Calculated properties

Compound	Space group	Functional	Surface energy [J/m²]
Ba3PN (001)	P21/c	r2SCAN+rVV10	0.54
B2 IrAl (210)	-	r²SCAN	2.38